First-principles data

| Compound | Symmetry | Functional | Result |
|---|---|---|---|
| Ni$_4$CoO$_8$ | C2/m | r2SCAN+U | Ni 3d partial density of states at the Fermi level per eV per Ni atom 0.10; Co 3d partial density of states at the Fermi level per eV per Co atom 0.12; O 2p partial density of states at the Fermi level per eV per O atom 0.12 |
| RhPt$_6$Zn | P4/mmm | DFT (r2SCAN) | Rh 4d partial density of states at the Fermi level per eV per Rh atom 1.50; Pt 5d partial density of states at the Fermi level per eV per Pt atom 0.96; Zn 3d partial density of states at the Fermi level per eV per Zn atom 0.011 |
| Ta$_5$WMn$_4$ | P4/mmm | DFT (r2SCAN) | Ta 5d partial density of states at the Fermi level per eV per Ta atom 0.23; W 5d partial density of states at the Fermi level per eV per W atom 1.38; Mn 3d partial density of states at the Fermi level per eV per Mn atom 0.47 |
| Sr$_6$Ag$_5$Sn | Cmmm | DFT (r2SCAN) | Sr 4d partial density of states at the Fermi level per eV per Sr atom 0.68; Ag 4d partial density of states at the Fermi level per eV per Ag atom 0.026; Sn 5s partial density of states at the Fermi level per eV per Sn atom 0.026; Sn 5p partial density of states at the Fermi level per eV per Sn atom 0.57 |
| Ti2Pd3In2 | R-3m | DFT (r2SCAN) | Ti 3d partial density of states at the Fermi level per eV per Ti atom 0.99; Pd 4d partial density of states at the Fermi level per eV per Pd atom 0.18; In 5s partial density of states at the Fermi level per eV per In atom 0.026; In 5p partial density of states at the Fermi level per eV per In atom 0.26 |
| NaCoNbS$_3$ | P2$_1$/m | DFT (r2SCAN) | Co 3d partial density of states at the Fermi level per eV per Co atom 0.34; Nb 4d partial density of states at the Fermi level per eV per Nb atom 0.35; S 3p partial density of states at the Fermi level per eV per S atom 0.031 |
| MgNbRuRh | F$\bar{4}$3m | DFT (r2SCAN) | Nb 4d partial density of states at the Fermi level per eV per Nb atom 0.12; Ru 4d partial density of states at the Fermi level per eV per Ru atom 0.13; Rh 4d partial density of states at the Fermi level per eV per Rh atom 0.12 |
| Sc2MgCu2 | P4/mbm | DFT (r2SCAN) | Sc 3d partial density of states at the Fermi level per eV per Sc atom 1.55; Cu 3d partial density of states at the Fermi level per eV per Cu atom 0.089 |